Simulation summary

## pristine Mo(110), surface Mo atom (bonded to H and 10 Mo; level with the adsorbate-free surface's top heavy atom; one of 2 alike) beside reacted MeOH (split into CH3O (on Mo) and H (on Mo)), coverage 0.89 per nm²
r2SCAN+rVV10 results
remark: other products may be lower
bonded Mo–H distance: 2.07 Å
length of the shortest molybdenum–molybdenum bond: 2.63 Å
longest Mo–Mo bond: 3.17 Å

## bare Si(100), with buckled dimers (p(2×2)) versus amorphous Si2N2O with 1.7 NH2, 3.4 OH and 3.4 NH per nm², initial uptake of SiCl4 with no inhibitor, precursor at 10 Pa
transition-state theory on rev-vdW-DF2//r2SCAN+rVV10 (no better than guessing on published processes) results
remark: this method missed its lab check on sticking probabilities; first steps on ideal surfaces, not a film's selectivity; one patch of a glass that a learned potential made; the limits are for a further step that takes 1 s or no time; the slab has a lower form; this approach missed its lab check on selectivity; uptake on bare Si may be too low
lower bound of the common logarithm of the bare Si to Si2N2O uptake-rate ratio at T = 600 °C: 1.2
upper-bound log10 relative uptake rate on clean, unpassivated Si with respect to Si2N2O at 600 °C: 2.6

## surface-fluorinated α-Al2O3(0001), 15.3 F nm⁻², ligand transfer F* + HBr → Br* + HF, which hands Br to a top Al atom (originally bonded to 3 O and 3 F), 1.37 nm² cell
transition-state theory on RPBE//r2SCAN+rVV10 results
remark: r2SCAN+rVV10 missed its lab check on barriers; a lower path may exist
log10(rate/s⁻¹) per free site, from the gas at 1 Torr and 150 °C: -43.6
log10(rate/s⁻¹) per free site, from the gas at 1 Torr and 250 °C: -34.7
log10(rate/s⁻¹) per free site, from the gas at 1 Torr and 350 °C: -28.6

## clean Si0.25Ge0.75(001)-(2×1) surface of a layer commensurate with the silicon lattice (−3.0% in-plane strain), reaction SiH2Cl2(g) → SiHCl2* + H* (dissociative adsorption) at the two atoms of one dimer (bare Si and bare Si), 2.36 nm² cell
RPBE//r2SCAN+rVV10 results
remark: not checked against measurements; one random arrangement of the alloy
binding energy before reaction (negative if bound): 0.16 eV
reaction energy with the separated reactants as the zero of energy, to the product: -1.53 eV